Simulation summary

Co2Pd2Ni3 in Imm2 by DFT (PBEsol) (remark: without LO-TO splitting) => ω_max(Γ) 261 cm⁻¹
Pt2PdB(1 1 0) slab in Cmcm, 9.7 Å slab by HSE06 hybrid DFT => electronic density of states near the Fermi level (within about 0.2 eV) 0.398 states/eV per atom
Zn2InAl3O8 in R-3m, neutral Zn-on-Al antisite, 28-atom cell by r2SCAN meta-GGA => net spin magnetic moment per cell 1 μB, max. atomic spin moment m_s 0.149 μB
V8Pt, (101)-oriented film, slab thickness ca. 11 Å, Miller indices {310} referred to the underlying cubic lattice by vdW-DF2 => E_vac − E_F 4.1 eV
L12 Pt3Sn in Pm-3m, Pt-site Zn (Zn_Pt), 1 of 24 replaced by DFT (PBEsol) => electronic density of states near the Fermi level (within about 0.4 eV) 0.324 states/eV per atom
Cr4AuGaC2 in P-6m2, neutral Cr vacancy (V_Cr) (site 2 of 2), 32-atom cell, chemical potentials of the pure elements by DFT (PBEsol) => formation energy 1.6 eV
Li9SbAs2 in Immm by r2SCAN meta-GGA => formation enthalpy -0.8 eV per atom
Hf3Zr2CN4 in R3m, neutral N vacancy (site 2 of 4), 30-atom cell, from the pure elements by r2SCAN+D3(BJ)-ATM => formation energy 3.6 eV
BaPdIn in C2/m, (001) surface, 11.4 Å film by DFT (PBEsol) => electronic density of states near the Fermi level (within about 0.2 eV) 0.610 states/eV per atom
MgPtP in Pmc2_1 by HISS => electronic density of states near the Fermi level (within about 0.4 eV) 0.125 states/eV per atom
BN in F-43m, B-site As (As_B), 1 of 27 replaced by revTPSS (remark: doubtful: it includes the strain energy of another functional's geometry) => ΔE_sub 12.7 eV
Ti7C2N5 in C2/m, N-site P (P_N) (site 2 of 3), x_P = 10% by DFT (PBEsol) => electronic density of states near the Fermi level (within about 0.4 eV) 0.375 states/eV per atom
W2Rh3Co3 in P-6m2, neutral W-on-Rh antisite (W_Rh), 24-atom simulation cell by r2SCAN meta-GGA => average outward relaxation of the first-neighbor shell around the defect 0.007 Å, displacement d_max of the most displaced host atom 0.041 Å
RhCo3N in Pm-3m, neutral N vacancy (V_N), 40-atom simulation cell by TASK => electronic density of states near the Fermi level (within about 0.4 eV) 0.801 states/eV per atom, spin polarisation in the vicinity of the Fermi level -86.31 %, max. atomic spin moment m_s 2.052 μB
Ni4Te3SO4 in I4mm by DFT (PBEsol) => cell volume per atom 16 Å³/atom
beta-CuB4O7, B-site Ge (Ge_B) (site 2 of 2), 1 of 16 replaced by DFT (PBEsol) => theoretical largest energy gap near the Fermi level 2.950 eV, theoretical ε(lowest unoccupied) − ε(highest occupied) 0.000 eV